Calculated properties

Task: estimate the r²SCAN+D3(BJ) result for Ge2 Lu2 O7 [C2/m].
Answer: static dielectric constant 14.4

Q: What does HSE give for SrInGeH [P3m1]?
A: The calculated smallest direct gap is 1.145 eV.

Task: estimate the LDA result for VCo<sub>3</sub>Al<sub>2</sub> intermetallic [P4/mmm] (keeping the VCo<sub>3</sub>Ga<sub>2</sub> lattice).
Answer: density of states within about 0.2 eV of the Fermi level 0.654 states/eV per atom

Q: What does MACE-MPA-0 (machine-learned potential) give for Au<sub>2</sub>PdZn intermetallic [P4/mmm]?
A: The bulk modulus is 128 GPa.

Q: What does PET-OMat-S (machine-learned potential) give for YSc3In2N6 [P3m1]?
A: The volume is 12.5 Å³/atom.

Q: What does GGA-PBEsol give for AgPdAl<sub>2</sub> intermetallic [Fm-3m] (remark: doubtful)?
A: The mean Fermi velocity is 12.62 10⁵ m/s.

Q: What does HSE give for CdIn2SiN4 [I-42m] (at 10 GPa) (remark: without LO-TO splitting)?
A: The highest zone-center phonon frequency is 852 cm-1.

Task: estimate the optPBE-vdW result for the barium titanium sulfide Ba<sub>3</sub>Ti<sub>2</sub>S<sub>6</sub> [I4/mmm].
Answer: calculated band gap 0.00 eV

Q: What does HSE give for VGa intermetallic [Cmcm]?
A: The lowest optical phonon at the zone centre (negative if imaginary) is -95.73 cm⁻¹.

Task: estimate the GGA-PBEsol result for ordered BeHgSe<sub>0.5</sub>S<sub>1.5</sub> [Pm] (remark: doubtful).
Answer: mean electronic relative permittivity 7.822 and long-wavelength refractive index (mean over directions) 2.797

Task: estimate the GGA-PBEsol result for Ca1 H1 N1 [Pnma] (keeping the SrHN lattice).
Answer: lowest optical phonon at the zone centre (negative if imaginary) -52.71 cm⁻¹, mean electronic relative permittivity 4.701 and long-wavelength refractive index (mean over directions) 2.168

Task: estimate the AM05 result for the silver rhodium telluride AgRhTe<sub>2</sub> [R-3m].
Answer: volume 26.9 Å³/atom

Q: What does r²SCAN give for ordered In<sub>0.2</sub>Al<sub>0.8</sub>N [Imm2] ((001) biaxial strain, ε = -3%)?
A: The energy relative to the unstrained cell is 18.90 meV/atom and the mean in-plane stress, positive in tension is -9.126 GPa.

Q: What does HSE give for the strontium tantalum oxide SrTa<sub>2</sub>O<sub>6</sub> [C2/m] (remark: doubtful: it includes the strain energy of another functional's geometry)?
A: The formation energy is -3.09 eV/atom.

Q: What does r²SCAN give for the calcium silver aluminum germanide CaAgAl<sub>4</sub>Ge<sub>2</sub> [R-3m]?
A: The calculated band gap is 0.00 eV.

Q: What does LDA give for Bi1 O6 Sb1 Zn2 [R-3] (remark: without LO-TO splitting)?
A: The highest zone-center phonon frequency is 625 cm-1.

Task: estimate the MS-PBEl result for the iron iridium rhodium germanide FeIrRhGe [F-43m].
Answer: net magnetic moment 0.88 μB/atom

Q: What does GGA-PBEsol give for the lutetium indium tungsten oxide Lu<sub>5</sub>InWO<sub>12</sub> [P1] (remark: without LO-TO splitting)?
A: The highest zone-center phonon frequency is 802 cm-1.

Task: estimate the PET-OMAD-S (machine-learned potential) result for Al7P4As3 [R3m].
Answer: lowest optical phonon at the zone centre (negative if imaginary) 43.21 cm⁻¹

Q: What does MACE-MPA-0 (machine-learned potential) give for Ag2Bi2SeTe3 [C2/m]?
A: The volume is 29.3 Å³/atom.

Task: estimate the GGA-PBEsol result for TiVMoCo intermetallic [F-43m].
Answer: phonon-limited resistivity at 300 K 20.8 μΩ cm

Q: What does LDA give for ordered AlSe<sub>0.5</sub>S<sub>0.5</sub> [R3m]?
A: The volume is 18.6 Å³/atom.

Task: estimate the PET-MAD-S 1.6 (machine-learned potential) result for MgAg2SnSe4 [P-42m] (-1.5% uniaxial strain along [001]).
Answer: lowest optical phonon at the zone centre (negative if imaginary) 23.60 cm⁻¹

Q: What does LDA give for Ge1 Hf2 N4 [I-42d] (+2.4% axial strain in the [001] direction)?
A: The energy relative to the unstrained cell is 5.355 meV/atom and the uniaxial stress, positive in tension is 5.787 GPa.